Simulation summary

Formula  Space group  Case  Method  Remark  Result  measured
Sr5Se4Te(001) slab  I4/m, No. 87  film thickness 12.6 Å  HSEsol  -  calculated direct band gap 2.927 eV  -
Au13Cu3  Amm2, No. 38  neutral copper-on-gold antisite (site 1 of 7), 32-atom supercell, Au-rich conditions  r²SCAN  -  energy of formation -0.11 eV  -
TiNbWAl5  P4/mmm, No. 123  iron at the tungsten position, 1/4 substitution  MACE-MPA-0 (machine-learned potential)  -  substitution energy -0.54 eV  -
Sc4PtCu2Ga  R-3m, No. 166  tungsten at the scandium position (14-fold site), 1/16 substitution  LDA  -  DOS near EF (about ±0.4 eV) 0.734 states/eV per atom  -
akimotoite (magnesium metasilicate)  R-3, No. 148  tantalum at the magnesium position, 1/8 substitution  mBEEF  -  calculated largest spacing between adjacent energy levels near the Fermi level 4.759 eV; calculated E_LUMO − E_HOMO 1.853 eV  undoped MgSiO3 (enstatite, Pbca): band gap = 8.8 eV (300 K, normal-incidence specular reflectance)
Fe7Ga3  C2/m  (110) surface, 10.5 Å film  r2SCAN+rVV10  -  magnetization M 1.83 Bohr magnetons per atom  -
Ca2MnN3(001) slab  P-1, No. 2  film thickness 17.3 Å  r²SCAN  doubtful  WF 3.08 eV  -
NaSrVF6  P312, No. 149  neutral native sodium interstitial, supercell size: 27 atoms, reference: pure elements  PBEsol  -  energy of formation -0.70 eV  -
magnesium orthogermanate  Fd-3m, No. 227  lead at the magnesium position, 1/16 substitution  optB88-vdW  -  calculated largest spacing between adjacent energy levels near the Fermi level 1.875 eV; calculated E_LUMO − E_HOMO 1.875 eV  Mg2GeO4 (spinel, Fd-3m): optical gap = 5.1 eV (film, spectroscopic ellipsometry)
Co3Si2  P-6m2  neutral Co vacancy (next to 5 Co and 6 Si), 30-atom cell, Co-rich  r²SCAN  doubtful: the cells may differ in a second way, such as a distortion that only some of them made, so their differences needn't come from the stated change  energy of formation 1.38 eV  -
PuTe2  P4/nmm  neutral Te vacancy (5-fold site), 24-atom cell, Te-rich  SevenNet-0 (machine-learned potential)  -  energy of formation 1.56 eV  -
Ca3CoIn3Sn2  P-62m, No. 189  neutral calcium monovacancy, supercell size: 27 atoms, reference: pure elements  PBEsol  -  energy of formation 1.61 eV  -
GeSi2  I41/amd, No. 141  -  HISS  -  calculated energy gap 1.33 eV  -
AuAg14Bi  Amm2, No. 38  neutral silver monovacancy (site 1 of 7), 32-site supercell  BLYP  -  DOS near EF (about ±0.4 eV) 0.292 states/eV per atom  -
BeHg4S2Se3  Imm2, No. 44  -  r²SCAN  -  volume per atom 25.4 A^3/atom  -
Fe5Ga(100) slab  Cmmm, No. 65  film thickness 7.8 Å  r²SCAN  -  magnetization M 2.25 Bohr magnetons per atom  -
W3TaMo2Al2  Pmm2, No. 25  -  PET-OMAD-S (machine-learned potential)  -  heat of formation -0.13 eV atom⁻¹  -
Mn3FeAl2B4  Cm  -  SevenNet-l3i5 (machine-learned potential)  -  B0 225 GPa  -
W3CrCN3  P3m1, No. 156  -  PBEsol+DMFT  -  max. long-lived d moment (PM state) 0.517 μ_B; largest instantaneous d-shell magnetic moment 2.045 μ_B  -
CoPS  Pca21  Pt substituting for Co, 1 in 8  SCAN+rVV10  -  calculated largest spacing between adjacent energy levels near the Fermi level 1.472 eV; calculated E_LUMO − E_HOMO 0.000 eV  undoped CoPS (pyrite-type derivative, tetragonal): band gap = 0.4 eV (298 K)
Cd2HgO3(10-10) slab  R-3m, No. 166  film thickness 5.9 Å  HLE17  -  ionization potential 6.34 eV  -
TaCo3  P63/mmc  (0001) surface, 10.3 Å film  HSE03  -  DOS near EF (about ±0.2 eV) 0.250 states/eV per atom; spin polarisation near the Fermi level 33.07 %; largest local spin magnetic moment μ_spin 1.746 μ_B  -
VCl2I  Amm2, No. 38  hafnium at the vanadium position, 1/8 substitution  HISS  -  net spin magnetic moment per cell 15 μ_B; largest local spin magnetic moment μ_spin 2.444 μ_B  -
La2Pd3Ga4Sn  P-4m2, No. 115  neutral hydrogen interstitial defect, 30-site supercell  HSE03  -  DOS near EF (about ±0.4 eV) 0.429 states/eV per atom  -